First-principles data

The (011) surface plane of AgMgNiF₆ (C2/c, no. 15) (outermost layer F, subsurface 2 F) was studied in r2SCAN+U, where its surface energy equals 0.50 J/m2.

Within r2SCAN+rVV10, the (0001) surface plane of BaCuAs (P6₃/mmc, no. 194) (outermost layer half a plane of Ba, subsurface CuAs) is found to have a surface energy of 1.06 J/m2.

Within r2SCAN+rVV10, the (112̄0) surface plane of CdIn₄As₄S (R3m, no. 160) (outermost layer CdIn₄As₄S, subsurface CdIn₄As₄S) is found to have a surface energy of 0.66 J/m2.

Within DFT (r2SCAN), the (001) surface plane of Eu₂PdH₄ (Pnma, no. 62) (outermost layer EuPdH, subsurface H) is found to have a surface energy of 0.73 J/m2.

Within DFT (r2SCAN), the (101̄1) surface plane of NaErSe₂ (R3̄m, no. 166) (outermost layer half a plane of Na, subsurface Se) is found to have a surface energy of 0.67 J/m2.

The (101̄) surface plane of Mg₂TaN₃ (C2/m, no. 12) (outermost layer Mg₂TaN₃, subsurface Mg₂TaN₃) was studied in DFT (r2SCAN), where its surface energy equals 1.26 J/m2.

Within r2SCAN+rVV10, the (112̄0) surface plane of LiClO₄·3H₂O (P6₃mc, no. 186) (outermost layer half a plane of H, subsurface half a plane of H and O) is found to have a surface energy of 0.33 J/m2.

Within DFT (r2SCAN), the (001) surface plane of ScHf₂Zr₃N₆ (C2/m, no. 12) (outermost layer half a plane of Zr, subsurface 3 N) is found to have a surface energy of 3.00 J/m2.

The (101̄) surface plane of beta-Sr₂SiO₄ (outermost layer 2 O, subsurface O) was studied in DFT (r2SCAN), where its surface energy equals 0.92 J/m2.

Within DFT (r2SCAN), the (001) surface of ThCr2Si2-type BaRu2As2 (I4/mmm) (ending in half a plane of Ba over As) is found to have a surface energy of 0.69 J/m2.

The (010) surface plane of C₂H₄O₆P₂Sn₂ (P2₁/c, no. 14) (outermost layer O, subsurface O and Sn) was studied in r2SCAN+rVV10, where its surface energy equals 0.66 J/m2.

Within DFT (r2SCAN), the (001) surface of NdOCl (P4/nmm) (ending in Cl over Nd) is found to have a surface energy of 0.26 J/m2.